First-principles data

Compound; System; Theory; Remark; ¹⁷O NMR quadrupolar coupling parameter C_Q [MHz]; ηQ
low-density amorphous InGaZnO4 (4.75 g/cm³); "O atom (bonded to 1 In, 1 Ga and 1 Zn; 3.42 Å from the defect) at interstitial H (charge -1; as H on metal; nearest metals Ga at 1.6 Å, In at 2.6 Å, Zn at 2.7 Å, In at 3.4 Å and Ga at 3.6 Å)"; r2SCAN; "such values missed their lab check; a learned potential made the glass; usually not the lowest form at this charge"; 4.50; 0.38